Calculated properties

r2SCAN+rVV10 predicts that Li2SnSe3 [Cc] has a mean electron mass of 0.38 electron masses.
r²SCAN predicts that InPt₅As [P4/mmm, No. 123] has a reflectance (450 nm) of 59 %, a reflectance (550 nm) of 64 %, a reflectance (633 nm) of 63 % and a reflectance (650 nm) of 63 %.
r²SCAN gives Sc2HfGe2 [P4/mbm] a quadrupole coupling size (Hf) of 1010 MHz, a highest NQR line (Hf) of 216 MHz, a field gradient Vzz (Ge) of 8.16 ×10²¹ V/m², a field gradient's asymmetry (Ge) of 0.70, a quadrupole coupling size (Ge) of 38.7 MHz and a highest NQR line (Ge) of 6.18 MHz.
r2SCAN+rVV10 gives Sn₂KRbSb₂ [P3m1, No. 156] a hole mass (in the ab plane) of 1.1 m_e and a hole mass (along c) of 0.14 m_e.
r²SCAN gives ZnKRbF₄ [I4mm, No. 107] an electron density of states mass of 0.51 m_e, an effective density of conduction states at 300 K of 9.1e+18 per cm³, a distance to the next conduction band of 2.81 eV, a hole mass of 1.5 m_e, a hole density of states mass of 3.3 m_e and an effective density of valence states at 300 K of 1.5e+20 per cm³.
HSE predicts that Ta₂SrBa₃O₉ [P6₃/mmc, No. 194] has a computed least direct gap of 5.49 eV, a computed band gap with spin-orbit coupling of 5.44 eV and a computed least direct gap with spin-orbit coupling of 5.44 eV.
r²SCAN gives PdMnLaSi₂ [I-4m2, No. 119] a Curie temperature of 316 K, a mean field temperature of 415 K, a Curie Weiss temperature of 415 K and a magnon bandwidth of 90 meV.
r²SCAN gives Ga₃LaCaS₇ [P2₁, No. 4] a bulk modulus of 53 GPa.
r²SCAN gives AgCu₃ [P4/mmm, No. 123] an electrons per atom (filled shells, Cu 3d) of 9.8, a band centre from the Fermi level (filled shells, Cu 3d) of -2.85 eV, an electrons per atom (filled shells, Ag 4d) of 9.8 and a band centre from the Fermi level (filled shells, Ag 4d) of -5.21 eV.
r2SCAN+rVV10 predicts that AgFr₂SbCl₆ [Fm-3m, No. 225] has a mean electron mass of 0.37 electron masses.
r²SCAN predicts that RhVNb₆ [Pm-3, No. 200] has a mean spins with what they induce (V) of 1.82 μB.
r2SCAN+U predicts that NaFePO₄F [Pbcn, No. 60] has a nearest neighbours (P–O) of 1.50 Å, a nearest neighbours (Fe–O) of 1.91 Å, a nearest neighbours (Fe–F) of 1.96 Å and a nearest neighbours (Na–O) of 2.34 Å.